First-principles data

crystal & space group & system & functional & calculated band gap [eV] \\
\hline
CdZn3S3Se & Cm & (010) surface, 7.8 Å film & N12-SX & 3.43 \\